Simulation summary

At the GAM level, the (100) face of Ni₈Sb (#139) (11.3 Å slab) shows a net spin moment of 0.35 μB/atom.
At the BLYP level, Zn₂AlIn₂MnS₈ (#12) shows a net spin moment of 0.29 μB/atom.
At the vdW-DF2 level, a (010) film of Pt5Ni (about 12 Å thick, with Pd for the outermost Pt) (remark: doubtful) shows a net spin moment of 0.23 μB/atom.
According to r2SCAN, a (10-10) film of TaCrGe (about 12 Å thick (on the ordered crystal's own axes), with W for the outermost Ta) (remark: doubtful) has a net spin moment of 0.23 μB/atom.
At the LDA level, the (101) surface of Rh3Ni4 (I4/mmm) (7.8 Å film) shows a net spin moment of 0.55 μB/atom.
According to HSE06, the (001) surface of Ir2NiO6 (P42/mnm) (18.5 Å film) has a net spin moment of 0.33 μB/atom.
At the r2SCAN+rVV10 level, a 2D sheet of MnS₂ (#186) (2-layer-thick film) shows a net spin moment of 1.00 μB/atom.
At the r2SCAN level, Fe₂Ir (#12) shows a net spin moment of 2.16 μB/atom.
According to LDA, Ba2VO4 (I4/mmm) has a net spin moment of 0.11 μB/atom.
At the LDA level, the (10-10) face of U₂Co₃Si (#194) (13.1 Å slab) shows a net spin moment of 0.12 μB/atom.
According to PBEsol+SOC, Ba₂CuSi₂O₇ (#113) has a net spin moment of 0.08 μB/atom.
According to PBEsol, the (100) face of KScRu₂O₆ (#44) (8.4 Å slab) has a net spin moment of 0.11 μB/atom.